DFT results

monoclinic BaLaAgS3 [C2/m], neutral Ag-site vacancy, 36 atoms/cell / r²SCAN / mean radial displacement of the defect's first coordination shell (positive outward) 0.124 angstrom / largest displacement of a host atom 0.733 angstrom
Mg2MnI6 [P-31m] / HISS / calculated bandgap 4.40 eV
(11-20)-oriented trigonal ordered Cd0.5Hg0.5S0.5Se0.5 surface [P3m1], 4.2 Å thick / GGA-PBEsol / VBM depth below vacuum 5.70 eV
orthorhombic PNO [I2_12_12_1], neutral P-site vacancy, 48 atoms/cell / DD-RSH-CAM / calculated occupied-unoccupied gap 2.931 eV / total spin moment per cell 1 Bohr magnetons / highest spin moment of any atom 0.393 Bohr magnetons
I [P2/c] / DD-RSH-CAM / calculated largest gap near E_F 1.292 eV / calculated occupied-unoccupied gap 1.292 eV; vs measured: I (phase not stated): band gap 1.3 eV (approximate)
HgGaTeI [P3m1], sheet, 3 layers / r²SCAN+D3(BJ) / cleaving energy 0.28 J/m²
(110)-oriented monoclinic Zn2ZrF8 surface [C2/m], 11.2 Å thick / rSCAN / electron affinity χ 3.85 eV
orthorhombic PtAgF4 [Fmmm], substitutional Co on the Pt site, substitution level 1/4 / HSE (remark: doubtful: it relaxed to a cell whose proportions differ from the given one's by over 8%) / average DOS within approximately ±0.4 eV of the Fermi level 0.003 states/eV per atom / total spin moment per cell 5 Bohr magnetons / highest spin moment of any atom 1.828 Bohr magnetons
orthorhombic ordered Mg0.4Cd0.6Se0.4Te0.6 [Imm2], neutral Te-site vacancy (next to 2 Cd and 2 Mg), 30 atoms/cell / HSE / calculated largest gap near E_F 1.862 eV / calculated occupied-unoccupied gap 1.862 eV
ScMnPt2 [I4/mmm], (100) surface, 4.1 Å film / TM / calculated bandgap 0.00 eV
(11-20)-oriented rhombohedral CoPt3Cu3 surface [R3m], 6.6 Å thick / EAM (force field) / surface energy σ 2.14 J/m²
rhombohedral Cu2ZnO4 [R3m], substitutional Ga on the Zn site (6-fold site), substitution level 1/4 / r²SCAN / substitution energy -2.16 eV
RhPt2Al4 [R-3m], (10-11) surface, 10.8 Å film / TM / WF 4.04 eV
tetragonal BaNiPdP4 [I-4m2] / DFT-LDA (remark: doubtful: it includes the strain energy of another functional's geometry) / E_mix (ref. BaPd2P4 and BaNi2P4, both I4/mmm) 12.87 meV/atom
tetragonal Mg5LaAg4 [P4/mmm], neutral La-site vacancy, 40 atoms/cell / r²SCAN / average DOS within approximately ±0.4 eV of the Fermi level 0.375 states/eV per atom
(100)-oriented tetragonal TaPd surface [P4/nmm], 8.2 Å thick / HSE / WF 3.99 eV
(010)-oriented orthorhombic Y3RhPd2In2Sn surface [Amm2], 6.6 Å thick / HSE / WF 3.21 eV
(100)-oriented tetragonal MoNi8 surface [I4/mmm], 11.2 Å thick / HSE (remark: doubtful: the cells may be in different spin or electronic states, so their differences needn't come from the stated change) / average DOS within approximately ±0.2 eV of the Fermi level 0.626 states/eV per atom
damiaoite (PtIn2), substitutional Co on the In site, substitution level 1/16 / MACE-MPA-0 (machine-learned potential) / substitution energy 1.81 eV
(010)-oriented orthorhombic HfCrSi surface [Pnma], 5.1 Å thick / GGA-PBEsol (remark: doubtful) / surface energy σ 2.75 J/m²
tetragonal Ca2PdAu [P4/mmm], neutral H interstitial defect, 32 atoms/cell / r²SCAN / largest displacement of a host atom 0.097 angstrom
(010)-oriented monoclinic Ti4CoAl3 surface [Cm], 7.5 Å thick / r²SCAN / average DOS within approximately ±0.2 eV of the Fermi level 1.019 states/eV per atom
TiGa [I41/amd], (001) surface, 9.6 Å film / HSE / calculated bandgap 0.00 eV
tetragonal Pt3Cu4 [I4/mmm] / r²SCAN / a 2.749 angstrom / cell length c 24.35 angstrom / mass per unit volume 15.15 g/cm³ / mean nearest-neighbour (NN) spacing 2.542 angstrom / min. internuclear distance 2.483 angstrom